| Formula | Symmetry | Case | Method | Remark | Formation energy [eV atom⁻¹] | measured |
|---|---|---|---|---|---|---|
| FeCoNi | Amm2 | - | r2SCAN | doubtful: it includes the strain energy of another functional's geometry | -0.05 | - |
| Co1 Sc1 | Cmcm | - | MACE-MPA-0 (machine-learned potential) | - | -0.26 | - |
| As1 Sb1 Te3 | P1 | - | PET-OMat-S+D3(BJ) (machine-learned potential) | - | -0.02 | - |
| La2NiZn3 | Pmm2 | - | rMS-RPBEl | doubtful: it includes the strain energy of another functional's geometry | -0.32 | - |
| Al5N3As2 | C2 | - | r2SCAN | - | -0.98 | - |
| Ge1 In2 Mg1 O8 Sb2 | Cm | - | SevenNet-0 (machine-learned potential) | doubtful: it relaxed to a cell whose proportions differ from the given one's by over 8% | -1.49 | - |
| beta-InSe | - | initial space group P63/mmc | optB86b-vdW | doubtful: it includes the strain energy of another functional's geometry | -0.48 | InSe (phase not stated): formation enthalpy -28 kcal/mol (298 K) |
| C4F4S3 | P-1 | - | HSE06+D3(BJ) | doubtful: the cell isn't fully relaxed | -0.50 | - |